{"formula": "Li2CdZnP2", "sg": "R3m, rhombohedral", "case": "cadmium-site bismuth, 25% Bi-doped", "xc": "PBEsol", "remark": "doubtful", "net spin magnetic moment per cell [μ_B]": 0.000, "highest spin magnetic moment among all atomic sites [μ_B]": 0.000}
{"formula": "SnSi5C6", "sg": "P3m1, trigonal", "case": "neutral missing silicon atom (site 1 of 5), 36-atom host supercell", "xc": "PBE+D3(BJ)", "remark": "doubtful: the moment doesn't fit the electron count, so bands are partly filled on this k-mesh", "net spin magnetic moment per cell [μ_B]": 1.648, "highest spin magnetic moment among all atomic sites [μ_B]": 0.302}
{"formula": "cubic perovskite CsCdF3", "sg": "Pm-3m", "case": "O substituting for F, 16.7% O", "xc": "PBE", "net spin magnetic moment per cell [μ_B]": 1, "highest spin magnetic moment among all atomic sites [μ_B]": 0.519}
{"formula": "RbCl (rubidium chloride)", "sg": "R-3m, rhombohedral", "case": "chlorine-site sulfur, (111)-oriented, in-plane biaxial strain of +1%, 1 of 16 sites doped", "xc": "PBE", "net spin magnetic moment per cell [μ_B]": 1}